Calculated properties

r2SCAN+rVV10 predicts that an isolated In solute atom in β-molybdenum(IV) telluride (remark: it replaces Te; with a chemical potential of -0.29 eV for the replaced atom) has a heat of solution from its element of 0.76 eV. HSE06 hybrid DFT predicts that As migration by the interstitial mechanism in SrTiO3 in I4/mcm (tetragonal, charge +3) (remark: At the highest saddle the closed shell isn't the lowest electronic state) has a migration barrier (in all three dimensions) of 2.00 eV. r2SCAN+rVV10 with HSE06 band edges predicts that K substituting for Ba in AuLaBaTeSe2 in Cmcm has a transition level above valence band (0/-1) of 0.03 eV and a transition level below conduction band (0/-1) of 1.74 eV. r2SCAN with HSE06 band edges gives Sr3O5C in I4/mcm a p type limit above valence band of 1.11 eV and a n type limit below conduction band of 3.09 eV. r2SCAN+rVV10 gives the (21-30) surface of wurtzite CuI in P63mc (ending in CuI over CuI) a tensile surface stress averaged over directions of 0.1 N/m. HSE06 hybrid DFT gives F on Se's site in Ag2SnSe2S in Cmc21 (remark: further charges may be stable) a transition level above valence band (+1/-1) of 0.80 eV and a transition level below conduction band (+1/-1) of 0.02 eV. r2SCAN with HSE06 band edges gives Ni on Si's site in 15R-SiC in R3m (site 3a at 0 0 0, in the growth that favours it most) a formation energy with Fermi level at valence band top (charge +2) of 3.14 eV, a formation energy with Fermi level at valence band top (charge +1) of 3.47 eV, a formation energy with Fermi level at valence band top (charge 0) of 4.28 eV, a formation energy with Fermi level at valence band top (charge -1) of 5.63 eV, a formation energy with Fermi level at valence band top (charge -2) of 8.29 eV and a formation energy with Fermi level at valence band top (charge -3) of 11.89 eV. r2SCAN+U gives a Sn3Mn2O8(100) slab in C2/m (Mn termination above 2 O, from the bulk band edges) an ionization potential of 5.1 eV.